Calculated properties

r²SCAN gives cubic PRhSr (P2_13) an average volume of strontium atoms by Bader partitioning of 18.8 Å3, an average volume of rhodium atoms by Bader partitioning of 23.2 Å3 and an average volume of phosphorus atoms by Bader partitioning of 21.5 Å3.

r²SCAN predicts that ZrPd3Au4 (Immm) has an average volume of zirconium atoms by Bader partitioning of 12.3 Å3, an average volume of palladium atoms by Bader partitioning of 16.4 Å3 and an average volume of gold atoms by Bader partitioning of 18.3 Å3.

r²SCAN predicts that orthorhombic InZr4 (Imma) has an average volume of zirconium atoms by Bader partitioning of 21.2 Å3 and an average volume of indium atoms by Bader partitioning of 27.6 Å3.

r²SCAN gives tetragonal Ti2WZn (P4/mmm) an average volume of titanium atoms by Bader partitioning of 10.7 Å3, an average volume of tungsten atoms by Bader partitioning of 23.3 Å3 and an average volume of zinc atoms by Bader partitioning of 17.3 Å3.

r²SCAN gives monoclinic CoIr2La6 (P2_1/c) an average volume of lanthanum atoms by Bader partitioning of 29.5 Å3, an average volume of cobalt atoms by Bader partitioning of 23.4 Å3 and an average volume of iridium atoms by Bader partitioning of 35.1 Å3.

r²SCAN predicts that triclinic Ag2Mo3O12Zn2 (P1) has an average volume of silver atoms by Bader partitioning of 20.2 Å3, an average volume of zinc atoms by Bader partitioning of 8.7 Å3, an average volume of molybdenum atoms by Bader partitioning of 10.8 Å3 and an average volume of oxygen atoms by Bader partitioning of 15.0 Å3.

r²SCAN gives rhombohedral AlAu2La (R-3m) an average volume of lanthanum atoms by Bader partitioning of 22.3 Å3, an average volume of gold atoms by Bader partitioning of 29.2 Å3 and an average volume of aluminum atoms by Bader partitioning of 10.0 Å3.

r²SCAN gives orthorhombic Al5GaIr6 (Cmmm) an average volume of iridium atoms by Bader partitioning of 21.9 Å3, an average volume of gallium atoms by Bader partitioning of 9.5 Å3 and an average volume of aluminum atoms by Bader partitioning of 4.2 Å3.

r²SCAN predicts that trigonal BaPdPt2Si2 (P-3m1) has an average volume of barium atoms by Bader partitioning of 26.7 Å3, an average volume of palladium atoms by Bader partitioning of 15.3 Å3, an average volume of platinum atoms by Bader partitioning of 24.8 Å3 and an average volume of silicon atoms by Bader partitioning of 13.3 Å3.

r²SCAN+rVV10 gives orthorhombic Cs2MgSb2Zn (Ibam) an average volume of cesium atoms by Bader partitioning of 39.9 Å3, an average volume of magnesium atoms by Bader partitioning of 7.8 Å3, an average volume of zinc atoms by Bader partitioning of 18.4 Å3 and an average volume of antimony atoms by Bader partitioning of 48.9 Å3.

r²SCAN predicts that trigonal AuCNSc3 (P-3m1) has an average volume of scandium atoms by Bader partitioning of 9.9 Å3, an average volume of gold atoms by Bader partitioning of 27.4 Å3, an average volume of carbon atoms by Bader partitioning of 17.1 Å3 and an average volume of nitrogen atoms by Bader partitioning of 15.1 Å3.

r²SCAN+rVV10 gives monoclinic Au2Br6Hf (C2/c) an average volume of gold atoms by Bader partitioning of 28.1 Å3, an average volume of hafnium atoms by Bader partitioning of 12.7 Å3 and an average volume of bromine atoms by Bader partitioning of 34.4 Å3.

r²SCAN+rVV10 predicts that monoclinic Hg2S8Sn3 (C2/m) has an average volume of mercury atoms by Bader partitioning of 23.5 Å3, an average volume of tin atoms by Bader partitioning of 14.8 Å3 and an average volume of sulfur atoms by Bader partitioning of 26.1 Å3.

r²SCAN+rVV10 predicts that triclinic C10H13NO6 (P1) has an average volume of carbon atoms by Bader partitioning of 9.0 Å3, an average volume of hydrogen atoms by Bader partitioning of 4.4 Å3, an average volume of oxygen atoms by Bader partitioning of 16.4 Å3 and an average volume of nitrogen atoms by Bader partitioning of 12.8 Å3.

r²SCAN predicts that tetragonal CaPdY2 (P4/mmm) has an average volume of calcium atoms by Bader partitioning of 20.4 Å3, an average volume of yttrium atoms by Bader partitioning of 31.7 Å3 and an average volume of palladium atoms by Bader partitioning of 34.9 Å3.

r²SCAN+U+rVV10 predicts that Fe7Sb10O18Br8 (P-1) has an average volume of iron atoms by Bader partitioning of 10.8 Å3, an average volume of antimony atoms by Bader partitioning of 21.5 Å3, an average volume of oxygen atoms by Bader partitioning of 13.8 Å3 and an average volume of bromine atoms by Bader partitioning of 33.4 Å3.

r²SCAN predicts that K2PuHfS4 (P2/m) has an average volume of potassium atoms by Bader partitioning of 20.7 Å3, an average volume of plutonium atoms by Bader partitioning of 21.0 Å3, an average volume of hafnium atoms by Bader partitioning of 13.4 Å3 and an average volume of sulfur atoms by Bader partitioning of 30.3 Å3.

r²SCAN+rVV10 predicts that Rb3Ac2PuS6 (C2/m) has an average volume of rubidium atoms by Bader partitioning of 28.8 Å3, an average volume of actinium atoms by Bader partitioning of 25.2 Å3, an average volume of plutonium atoms by Bader partitioning of 21.4 Å3 and an average volume of sulfur atoms by Bader partitioning of 35.9 Å3.

r²SCAN gives orthorhombic Nb2PdSn (Immm) an average volume of niobium atoms by Bader partitioning of 15.9 Å3, an average volume of palladium atoms by Bader partitioning of 19.3 Å3 and an average volume of tin atoms by Bader partitioning of 19.4 Å3.

r²SCAN gives tetragonal Al5Ga3Sr2 (P-4m2) an average volume of strontium atoms by Bader partitioning of 19.4 Å3, an average volume of gallium atoms by Bader partitioning of 25.6 Å3 and an average volume of aluminum atoms by Bader partitioning of 19.9 Å3.

r²SCAN+rVV10 predicts that tetragonal PbTe4Y5 (I4/m) has an average volume of lead atoms by Bader partitioning of 43.1 Å3, an average volume of yttrium atoms by Bader partitioning of 17.3 Å3 and an average volume of tellurium atoms by Bader partitioning of 41.0 Å3.

r²SCAN predicts that triclinic O7P2Sn (P-1) has an average volume of tin atoms by Bader partitioning of 9.3 Å3, an average volume of phosphorus atoms by Bader partitioning of 2.8 Å3 and an average volume of oxygen atoms by Bader partitioning of 16.3 Å3.

r²SCAN+rVV10 predicts that monoclinic CuMnP2Se6 (C2) has an average volume of copper atoms by Bader partitioning of 12.6 Å3, an average volume of manganese atoms by Bader partitioning of 12.1 Å3, an average volume of phosphorus atoms by Bader partitioning of 14.5 Å3 and an average volume of selenium atoms by Bader partitioning of 28.8 Å3.

r²SCAN predicts that W2Ni5Ir2 (P-1) has an average volume of tungsten atoms by Bader partitioning of 13.3 Å3, an average volume of nickel atoms by Bader partitioning of 10.7 Å3 and an average volume of iridium atoms by Bader partitioning of 16.2 Å3.

r²SCAN+rVV10 gives orthorhombic HoITe (Pmmn) an average volume of holmium atoms by Bader partitioning of 17.0 Å3, an average volume of tellurium atoms by Bader partitioning of 45.0 Å3 and an average volume of iodine atoms by Bader partitioning of 49.5 Å3.

r²SCAN predicts that trigonal CdCm6Si2S14 (P3) has an average volume of cadmium atoms by Bader partitioning of 15.4 Å3, a Bader basin volume averaged over Cm sites of 19.3 Å3, an average volume of silicon atoms by Bader partitioning of 5.4 Å3 and an average volume of sulfur atoms by Bader partitioning of 26.0 Å3.

r²SCAN gives Ca3IrGa3 (C2/m) an average volume of calcium atoms by Bader partitioning of 15.4 Å3, an average volume of iridium atoms by Bader partitioning of 29.4 Å3 and an average volume of gallium atoms by Bader partitioning of 29.2 Å3.

r²SCAN predicts that Au4InAl (C2/m) has an average volume of gold atoms by Bader partitioning of 21.1 Å3, an average volume of indium atoms by Bader partitioning of 15.6 Å3 and an average volume of aluminum atoms by Bader partitioning of 7.7 Å3.

r²SCAN predicts that orthorhombic Mn5PdPt4 (Pmmm) has an average volume of manganese atoms by Bader partitioning of 10.5 Å3, an average volume of palladium atoms by Bader partitioning of 17.4 Å3 and an average volume of platinum atoms by Bader partitioning of 19.3 Å3.

r²SCAN gives monoclinic Al3Ba2Mg9 (C2/c) an average volume of barium atoms by Bader partitioning of 30.2 Å3, an average volume of magnesium atoms by Bader partitioning of 13.5 Å3 and an average volume of aluminum atoms by Bader partitioning of 54.4 Å3.

r²SCAN gives monoclinic CoGaLa3 (C2/m) an average volume of lanthanum atoms by Bader partitioning of 27.4 Å3, an average volume of cobalt atoms by Bader partitioning of 22.4 Å3 and an average volume of gallium atoms by Bader partitioning of 30.5 Å3.

r²SCAN predicts that tetragonal Al2Ga2Y (I4/mmm) has an average volume of yttrium atoms by Bader partitioning of 17.1 Å3, an average volume of gallium atoms by Bader partitioning of 27.3 Å3 and an average volume of aluminum atoms by Bader partitioning of 11.3 Å3.